r2SCAN+rVV10 gives 3-hexyne adsorbed on amorphous Si2N2O with 1.7 NH2, 3.4 OH and 3.4 NH per nm² (coverage 0.85 per nm², intact) (remark: one small patch, and a learned potential made the glass; the surface is metastable, as it has a lower form) a surface distortion energy of 0.06 eV, an adsorbate preparation energy of 0.01 eV, an interaction energy of adsorbate and substrate frozen in their adsorbed geometries of -0.81 eV and a nonlocal dispersion contribution to the adsorption energy of -0.37 eV.
r2SCAN+rVV10 gives RuCp2 adsorbed on bare rutile SnO2(110) (not dissociated, surface concentration 0.78E14 cm-2) a surface distortion energy of 0.25 eV, an adsorbate preparation energy of 0.13 eV, an interaction energy of adsorbate and substrate frozen in their adsorbed geometries of -1.68 eV and a nonlocal dispersion contribution to the adsorption energy of -0.55 eV.
r2SCAN+rVV10 predicts that NH2 adsorbed on hydroxylated hexagonal La2O3(0001), with 10.0 OH per nm² (coverage 0.83 per nm², intact) (remark: one of several forms of this termination; the surface is metastable, as it has a lower form) has a surface distortion energy of 0.23 eV, an adsorbate preparation energy of 0.00 eV, an interaction energy of adsorbate and substrate frozen in their adsorbed geometries of -0.88 eV, a nonlocal dispersion contribution to the adsorption energy of -0.16 eV, a change in zero-point energy upon adsorption of 0.12 eV and a highest adsorbate harmonic frequency of 3418 cm⁻¹.
r2SCAN+rVV10 gives AlMe3 adsorbed on amorphous SiO2 with 4.1 Si-CH3 per nm² (not dissociated, surface concentration 0.69E14 cm-2) (remark: one small patch, and a learned potential made the glass; at best metastable, as a reacted form is lower in r2SCAN+rVV10) a surface distortion energy of 0.11 eV, an adsorbate preparation energy of 0.25 eV, an interaction energy of adsorbate and substrate frozen in their adsorbed geometries of -1.17 eV and a nonlocal dispersion contribution to the adsorption energy of -0.30 eV.
r2SCAN+rVV10 predicts that COS adsorbed on bare cubic TaN(100), distorted (coverage 0.65 per nm², intact) (remark: the thin slab distorts; the surface is metastable, as it has a lower form; a bond of the surface opens) has a surface distortion energy of 2.44 eV, an adsorbate preparation energy of 4.68 eV, an interaction energy of adsorbate and substrate frozen in their adsorbed geometries of -9.93 eV, a nonlocal dispersion contribution to the adsorption energy of -0.27 eV, a change in zero-point energy upon adsorption of 0.03 eV and a highest adsorbate harmonic frequency of 1060 cm⁻¹.
r2SCAN+rVV10 gives CO adsorbed on hydroxylated wurtzite ZnO(0001), with 5.6 bridging OH per nm² (coverage 0.92 per nm², intact) (remark: the slab has an unscreened polarization field; a bond of the surface opens) a surface distortion energy of 3.07 eV, an adsorbate preparation energy of 0.86 eV, an interaction energy of adsorbate and substrate frozen in their adsorbed geometries of -4.82 eV, a nonlocal dispersion contribution to the adsorption energy of -0.14 eV, a change in zero-point energy upon adsorption of 0.11 eV and a highest adsorbate harmonic frequency of 1406 cm⁻¹.
r2SCAN+rVV10 predicts that adsorbed S on the (2×1)-reconstructed Si(100) surface with each dimer atom capped by one H (surface coverage 0.85 /nm²) (remark: a bond of the surface opens) has a surface distortion energy of 1.72 eV, an interaction energy of adsorbate and substrate frozen in their adsorbed geometries of -6.21 eV, a nonlocal dispersion contribution to the adsorption energy of -0.13 eV, a change in zero-point energy upon adsorption of 0.05 eV and a highest adsorbate harmonic frequency of 505 cm⁻¹.
r2SCAN+rVV10 gives BCl₃ on the TiN(111) surface with a full monolayer of O substituting for the next N layer (not dissociated, surface concentration 1.08E14 cm-2) (remark: an idealized termination) a surface distortion energy of 0.00 eV, an adsorbate preparation energy of 0.00 eV, an interaction energy of adsorbate and substrate frozen in their adsorbed geometries of -0.40 eV, a nonlocal dispersion contribution to the adsorption energy of -0.30 eV, a change in zero-point energy upon adsorption of 0.01 eV and a highest adsorbate harmonic frequency of 944 cm⁻¹.